Calculated properties

At the HSE06 level, FeIr₅(010) surface (space group Cm, No. 8) (8.1 Å thick) shows a net spin moment of 0.61 μB per atom.
At the HSE06 level, KNa2Cu3P2 (space group R-3m) shows a calculated max. energy gap near EF of 1.352 eV and a calculated HOMO-LUMO energy gap ΔEHL of 1.352 eV.
At the OFR2 level, Na_Ti (6-fold site) in epsilon-TiO (1 out of 18) shows a density of states N(E) averaged over approximately EF ± 0.4 eV of 0.224 states/eV per atom.
At the PBEsol level, Va_Mg× (next to 4 Mg and 4 Zn) in Mg₂ScZn (space group F-43m, No. 216) (supercell size: 32 atoms) shows a density of states N(E) averaged over approximately EF ± 0.4 eV of 0.446 states/eV per atom.
According to PET-OMAD-S (machine-learned potential), Nb₄SnSe₈ (space group F-43m, No. 216) has a bulk modulus K of 63 GPa.
At the HSE06 level, Hg_Cd in wurtzite CdTe (space group P6₃mc, No. 186) (1 out of 18) shows a substitution energy E_sub of 0.66 eV.
At the r²SCAN level, V substituting for W in WGe2 (space group I4/mmm) (1 in 9) shows a density of states N(E) averaged over approximately EF ± 0.4 eV of 0.258 states/eV per atom.
According to r²SCAN, Ca substituting for Ba in Ba2Mg17 (space group R-3m) (1 in 4) has an a of 10.58 Å, a lattice parameter c of 15.46 Å, an avg. dopant–NN distance (19 neighbors) of 3.859 Å and a relative variation of the volume per atom of -1.526 %.
According to PBEsol, V₃FePt₁₂ (space group P4/mmm, No. 123) has a bulk modulus K of 270 GPa.
According to PBEsol, As substituting for S (site 2 of 5) in Pb8S5Se3 (space group Pm) (1 in 10) (remark: doubtful) has a substitution energy E_sub of 1.58 eV.
At the HSE06 level, BeZn₃Te₄(100) surface (space group I-42m, No. 121) (6.0 Å thick) shows a valence band maximum below the vacuum level of 5.70 eV.
At the r2SCAN+SOC level, Zr8Rh (space group I4/mmm) shows a volume per atom of 21.6 Å^3/atom.